We ran r²SCAN+rVV10 with HSE06 band edges on Fm-3m SrF2(110) on F-43m InP(110) and found that its ΔE_v (SrF2 relative to InP) is -5.02 eV and its ΔE_c (SrF2 relative to InP) is 2.67 eV. Experimentally, the interface of SrF2 with InP has a valence band offset of 6.4 eV (in size, (001) face, photoemission) and a conduction band offset of 3.46 eV (in size, (001) face, photoemission).
We ran r²SCAN+rVV10 with HSE06 band edges on KLaTe2(11-20)/Bi2Se3O10(110) and found that its ΔE_v (KLaTe2 relative to Bi2Se3O10) is 2.46 eV and its ΔE_c (KLaTe2 relative to Bi2Se3O10) is -0.278 eV.
When Ga2AsP(100) [zincblende (110)]/aluminum fluoride (10-14) is calculated with r²SCAN+rVV10 with HSE06 band edges, the ΔE_v (Ga2AsP relative to AlF3) is 7.02 eV and the ΔE_c (Ga2AsP relative to AlF3) is -1.97 eV.
When BaSiN2(010)/strontium titanate (110) is calculated with r²SCAN+rVV10 with HSE06 band edges, the ΔE_v (BaSiN2 relative to SrTiO3) is 2.63 eV and the ΔE_c (BaSiN2 relative to SrTiO3) is 3.44 eV.
When hexagonal molybdenum disulfide (0001)/cubic lanthanum aluminate (110) is calculated with r²SCAN+rVV10 with HSE06 band edges, the ΔE_v (MoS2 relative to LaAlO3) is 2.00 eV and the ΔE_c (MoS2 relative to LaAlO3) is -1.42 eV.
We ran r²SCAN+rVV10 with HSE06 band edges on rubidium hexachloroplumbate (111)/hexagonal molybdenum ditelluride (0001) and found that its ΔE_v (Rb2PbCl6 relative to MoTe2) is -1.89 eV and its ΔE_c (Rb2PbCl6 relative to MoTe2) is -0.820 eV.
When trigonal lanthanum oxide (01-11)/GST124(0001) is calculated with r²SCAN+rVV10 with HSE06 band edges, the ΔE_v (La2O3 relative to GeSb2Te4) is -1.61 eV and the ΔE_c (La2O3 relative to GeSb2Te4) is 3.43 eV.
We ran r²SCAN+rVV10 with HSE06 band edges on lead zirconate (001)/zinc selenide (110) and found that its ΔE_v (PbZrO3 relative to ZnSe) is -1.32 eV and its ΔE_c (PbZrO3 relative to ZnSe) is -0.128 eV.